First-principles data

## bcc Fe grain boundary (Σ13, symmetric tilt, plane (320), rotation axis [001])
RPBE results
remark: the same calculation in r2SCAN missed its lab check; may depend on the cell's size
grain boundary energy: 1.405 J/m²

## low-density amorphous InGaZnO4 (5.53 g/cm³), Ga atom (bonded to 5 O at 1.88 to 2.00 Å), sample 4, generated by quenching, no defect introduced
r²SCAN with semicore states results
remark: such values missed their lab check; a learned potential made the glass; the sign means little, as η is near 1
quadrupole coupling C_Q of ⁷¹Ga: -6.5 MHz

## Cl on O's site in amorphous In-Ga oxide (In:Ga = 1:2), at an O site originally bonded to Ga at 1.79 Å, Ga at 1.83 Å, Fermi level at the conduction band minimum, against ½Cl2 and ½O2
DD-PBE0 results
remark: a learned potential made the glass; not checked against measurements; one site in one model
formation energy (charge +1): 3.13 eV
formation energy (charge -1): 2.59 eV

## reaction CO* → C* + O* on Ni/Si-terminated NiSi(010) (axes b < a < c)
harmonic transition-state theory on optB88-vdW//rev-vdW-DF2 results
remark: the same calculation in rev-vdW-DF2 missed its lab check on barriers
log10 of the forward rate constant in s⁻¹ (200 °C): -0.1
log10 of the forward rate constant in s⁻¹ (300 °C): 2.0
log10 of the forward rate constant in s⁻¹ (400 °C): 3.4
log10 of the backward rate constant in s⁻¹ (300 °C, per site at unit coverages): -5.7
log10 of the reaction probability per collision from the gas (300 °C): -3.6

## NiSi2 in Fm-3m, free-standing 1.05 nm diameter [100] nanowire, wire stoichiometry Ni12Si24, 36 atoms in the 1D unit cell, temperature 300 K, axial current flow
PBEsol on rescaled r²SCAN geometries results
remark: not checked against measurements
ballistic conductance: 5.30 G₀
ballistic conductance per cross-sectional area: 0.471 ×10¹⁵ S/m²
ratio to the bulk's ballistic conductance per area: 0.853
ratio to the bulk's conductivity (at the same constant relaxation time): 0.534

## substrate-free ZrO2 film with a thickness of 5 cation layers, cut parallel to the (111) plane of the polar Pca21 crystal, polarization along c, HCl adsorbed on both sides, 3 per side per 46 Å² surface cell
one-shot HSE06 on r²SCAN+rVV10 orbitals and geometries results
remark: not checked against measurements; it may have no barrier to the lower form; sensitive to the arrangement of H; only metastable; the k-mesh can miss a band edge
ionisation energy (polarization's positive face): 6.65 eV
ionisation energy (polarization's negative face): 8.65 eV
electron affinity (polarization's positive face): 3.13 eV
electron affinity (polarization's negative face): 5.14 eV
theoretical band gap (counting any surface states): 3.52 eV

## Si(100)-(2×1), with one H on each dimer atom, after replacing 6.8 H per nm² by I, 1.18 nm² cell
HSE06//r²SCAN+rVV10 results
remark: r2SCAN+rVV10 missed its lab check on level shifts
shift of the vacuum level from the unmodified surface (against the potential deep in the slab): 0.56 eV

## organosilicate glass (SiCOH) with CH3/Si = 1 (Si22C22O33H66 model), one H2O molecule, most stable site in a single supercell, center 2.04 Å from the nearest unperturbed host atom, shortest guest–host distance d(H–O) = 1.90 Å, static
r²SCAN+rVV10 results
remark: the glass is a bond-switching model
harmonic wavenumber of the guest with the glass held still (highest mode): 3730 cm-1
harmonic wavenumber of the guest with the glass held still (2nd highest mode): 3650 cm-1
harmonic wavenumber of the guest with the glass held still (3rd highest mode): 1610 cm-1
harmonic wavenumber of the guest with the glass held still (4th highest mode): 600 cm-1
harmonic wavenumber of the guest with the glass held still (5th highest mode): 550 cm-1
harmonic wavenumber of the guest with the glass held still (6th highest mode): 390 cm-1